DFT results

Cu(OH)F [Pc, #7] was studied in DFT (PBEsol), where its width of the frontier d band equals 1.53 eV, its strongest hopping in the frontier d bands equals 0.160 eV, its dimensions in which the strong hoppings join the ions equals 2 and its spread of the frontier d orbitals' levels equals 0.00 eV.